DFT results

According to HSE06 ΔSCF on r2SCAN+rVV10 geometries, a Cl atom (in AlCl3HHfO2; bonded to Hf; accepting 2 H bonds from O) of the adsorbed product of the step Al-O-H* + HfCl4 → Al-O-HfCl3* + HCl (earlier: AlMe3 monomer binds at O-H and loses Me as CH4, then H2O replaces the grafted group's Me with OH, releasing CH4 (twice)) on α-cristobalite SiO2(101) with 4.9 single silanols per nm² (coverage 0.61 per nm²) (remark: not checked against measurements; the product may have lower forms) has an EB(Cl 2p3/2) − EB(Cl 2p3/2, Cl bonded to Hf in HfCl4 gas) of -1.22 eV. At the DFT-PBEsol level, an ordered alloy formed by replacing 1 out of every 2 Al atoms with Sc in aluminium nitride (AlN) (#186) (wurtzite-type, uncharged AlScN2 cell in space group P3m1 with full (0001) monolayers of Sc, [0001] tensile loading with all other stresses relaxed to zero) (remark: not checked against measurements; earlier instabilities weren't tested) shows a tensile σ_ideal (first true-stress peak) of 29.9 GPa, a critical engineering strain εc at peak tensile stress of 21.2 % and a Δσ_ideal/σ_ideal(pure host) of -27.3 %. According to r2SCAN ΔSCF on r2SCAN+rVV10 geometries, a C atom (in C7H12HfNO; bonded to 3 H and N; one of 2 alike) of the adsorbed product of the step O-Hf(C5H5)(NMe2)2* + H2O → O-Hf(C5H5)(NMe2)(OH)* + HNMe2 (earlier: HfCp(NMe2)3 binds at O-H and loses NMe2 as HNMe2) on hydroxylated m-HfO2(-111) with terminal and bridging OH coverages of 2.3 and 2.3 nm⁻² (adsorption density 0.76 nm⁻²) (remark: its lab check passed, but had no case like this; the product may have lower forms) has a C 1s core ionization energy (relative to the vacuum level of the surface with no adsorbate, calibrated using one experimental peak) of 290.16 eV. At the dielectric-dependent range-separated hybrid r2SCAN level, an adatom of K on free-standing monolayer h-BN (remark: a further charge may be stable) shows a thermodynamically stable charge state with the Fermi level at mid-gap of 1 e, a most positive thermodynamically stable charge of 1 e and a most negative thermodynamically stable charge of 0.00 e. At the LAK on r2SCAN geometries level, an O atom (bonded to 1 In, 1 Ga and 1 Zn; 3.46 Å from the defect) at an O vacancy holding one H (charge -1; as H on metal; the missing O was bonded to 2 In and 1 Zn; nearest metals In at 1.9 Å, In at 2.0 Å, In at 2.6 Å, Ga at 3.2 Å and Ga at 3.3 Å) in amorphous InGaZnO4 (cooled at 270 K/ps) (remark: such values missed their lab check; a learned potential made the glass; metals trap two of the electrons, and in HSE06 such forms are almost never as stable as charge +1; includes a lasting rearrangement of the glass) shows a ¹⁷O QCC (C_Q) of 4.04 MHz. At the r2SCAN+rVV10 level, Al/Ru(0001) (single adatom) (without surface reaction) (remark: this method missed its lab check) shows an energy required to remove the adatom from the surface to vacuum as a free atom of 4.50 eV. According to RPBE//rev-vdW-DF2, CH3N(C)CH2CH2N(CH)CH3(ads) → CH3N(C)CH2CH2N(C)CH3(ads) + H(ads) on CoAl(110) with mixed Al/Co termination (remark: not checked against measurements) has a reaction energy with each species adsorbed separately of -0.97 eV. At the DFT-PBEsol level, the band of the antisymmetric N-H stretch of NH2 bonded to Si (4 modes per cell) on dimerized Si(100)-(2×1) slab with one Si–NH2 and one Si–H bond per dimer (all Si–NH2 on the same side of the row) (slab model with a cell area of 1.2 nm²) (remark: not checked against measurements) shows an IR band intensity per simulation cell (electric field along the surface normal) of 3.9 km/mol. At the CCSD(T) with measured sublimation enthalpies level, the reaction MoO2F2(g) + 6 HCOOH(g) → Mo(s) + 6 CO2(g) + 3 H2(g) + 2 H2O(g) + 2 HF(g) shows a ΔH_rxn(298 K) of -1.68 eV. At the r2SCAN on HSE06 geometries level, a defect pair of O replacing C and a missing Si atom in zinc-blende carborundum (3C polytype, charge -1, spin 1/2, about Cs symmetry, nucleus: Si with 4 C at 1.83 to 1.91 Å, 1.83 Å from the atom with the most spin, mean of 2 alike) (remark: the isotropic part lacks core polarization) shows a ²⁹Si Fermi contact term of 29.4 MHz and a ²⁹Si anisotropic HFCC A_aniso (A∥ = A_iso + 2A_aniso) of 0.90 MHz. At the transition-state theory on ωB97M(2)//PBE0-D3(BJ) level, the gas-phase reaction Mg(OEt)2 → MgH(OEt) + MeCHO (remark: not checked against measurements; the saddle lies below the separated products) shows a base-10 logarithm of the high-pressure limiting rate constant (in s⁻¹) at 200 °C of -1.4, a base-10 logarithm of the high-pressure limiting rate constant (in s⁻¹) at 300 °C of 1.2 and a base-10 logarithm of the high-pressure limiting rate constant (in s⁻¹) at 400 °C of 3.1. According to r2SCAN on r2SCAN+rVV10 geometries, a C atom (bonded to 3 H and N; one of 6 alike) of intact adsorbed HfCp(NMe2)3 on bare Cu(111) (coverage 0.67 per nm²) has a ground-state Bader charge of C of 0.28 e, a Bader charge of C with the core hole (hole charge included) of -0.79 e and an extra electrons in the adsorbate's Bader volumes with the core hole relative to the ground state (overestimate of charge transfer) of 0.48. At the LAK on r2SCAN geometries level, an In atom (bonded to 5 O; 3.91 Å from the defect) at an O vacancy (charge 0; the missing O was bonded to 3 Ga; nearest metals Ga at 1.6 Å, Ga at 1.8 Å, Ga at 2.4 Å, Zn at 2.7 Å and Ga at 3.5 Å) in amorphous mixed oxide of indium, gallium and zinc in the atomic proportions 1:2:1 (remark: such values missed their lab check, which had only other elements; a learned potential made the glass) shows a ¹¹⁵In NMR quadrupolar coupling parameter C_Q of 117 MHz. At the DFT-HSE06 level, C on O's site in alpha-Al2O3 (R-3c) (in its lowest form at each charge) (remark: not checked against measurements) shows a relaxation volume ΔV_rel of the 0 charge state of 5.4 Å³. According to HSE06 on r2SCAN geometries, an O atom (bonded to 3 In and 1 Ga at 1.95 to 2.25 Å) in amorphous In-Ga-Zn oxide (In:Ga:Zn = 3:1:1) (defect-free, quenched sample 4) (remark: such values missed their lab check; a learned potential made the glass) has a ¹⁷O QCC (C_Q) of 2.66 MHz. At the HSE06//r2SCAN+rVV10 level, the removal of one surface atom as H2S(g) on monolayer MoS2, after adsorbing 8.6 H per nm² (1.40 nm² cell) (remark: not checked against measurements; a rebuilt layer, which a real surface needn't reach; an upper bound) shows a removal energy at the easiest site found, with any ligands taken from the surface of -0.78 eV. According to DFT-r2SCAN, a Zn atom (bonded to 4 O at 1.89 to 1.99 Å) in amorphous mixed oxide of indium, gallium and zinc in the atomic proportions 1:1:2 (defect-free quenched configuration #5) (remark: such values missed their lab check; a learned potential made the glass) has a ⁶⁷Zn NQCC (C_Q) of 18.2 MHz and an electric field gradient asymmetry parameter of 0.82. At the CCSD(T)//ωB97X-D3(BJ) level, the electron-induced dipolar dissociation of gaseous MgClI into I⁻ and MgCl⁺ (remark: not checked against measurements) shows an Eth (thermochemical, 0 K) of 8.13 eV. At the transition-state theory on r2SCAN+rVV10 (no better than guessing on published processes) level, the initial uptake of (benzene)(1,3-cyclohexadiene)ruthenium after the inhibitor butanethiol (100 Pa; a layer with a one-molecule gap in each cell wherever it stays) on clean TiN(100) vs. amorphous Si3N4 (4.3 NH2/nm², 4.3 NH/nm²) (precursor pressure at the surface 10 Pa) (remark: this method missed its lab check on sticking probabilities; first steps on ideal surfaces, not a film's selectivity; one patch of a glass that a learned potential made; the limits are for a further step that takes 1 s or no time; the slab has a lower form; this approach missed its lab check on selectivity; uptake on Si3N4 may be too low; uptake on TiN(100) is rough) shows a lower bound on log10 of the TiN(100):Si3N4 uptake-rate ratio at 150 °C of -30.9, a lower bound on log10 of the TiN(100):Si3N4 uptake-rate ratio at 250 °C of -25.0, a lower bound on log10 of the TiN(100):Si3N4 uptake-rate ratio at 350 °C of -21.0, a log10 of the TiN(100)/Si3N4 uptake rate ratio, upper limit, at 150 °C of -26.3, a log10 of the TiN(100)/Si3N4 uptake rate ratio, upper limit, at 250 °C of -18.5 and a log10 of the TiN(100)/Si3N4 uptake rate ratio, upper limit, at 350 °C of -13.4. At the LAK + Boltzmann transport with a constant mean free path level, hexagonal Ba3Ga2Al3 (#194) (r2SCAN-relaxed structure) (remark: not checked against measurements) shows a Δρ⊥/ρ0 (orbital, averaged over three axes, Bλ = 100 T·nm) of 2.1 %, a Δρ⊥/ρ0 (orbital, averaged over three axes, Bλ = 1000 T·nm) of 46 %, a three-axis-averaged longitudinal orbital magnetoresistance at Bλ = 100 T·nm of 1.0 % and a three-axis-averaged longitudinal orbital magnetoresistance at Bλ = 1000 T·nm of 13 %. According to RPBE, Ta_Rh at the Σ5 (310)[001] STGB of CsCl-type RhAl (A = 0.84 nm² per solute) (remark: not checked against measurements) has an energy change on moving the solute from a substitutional site in bulk RhAl to the most stable segregation site of -1.79 eV. At the binary-encounter-Bethe (BEB) theory on Hartree-Fock orbitals with an ωB97M-V threshold level, gaseous EtOH (name: ethanol) shows a peak value of the total electron ionisation cross-section Q_ion of 7.29 Å². At the r2SCAN-D4//PBE0-D3(BJ) level, the gas-phase reaction [InH2(OH)]2 → 2 InH2(OH) (remark: not checked against measurements) shows a heat of dissociation at 298 K of 203.1 kJ/mol. According to HSE06 on r2SCAN+rVV10 geometries, tetragonal (P42/nmc) HfO2 with V on 12.5% of the cation sites and compensating vacancies on 3.12% of the cation sites (stress-free, one quasi-random Hf27V4O64 cell) (remark: not checked against measurements; the tetragonal cell is distorted, and is tetragonal only on average) has a calculated band gap (counting any defect levels) of 3.44 eV.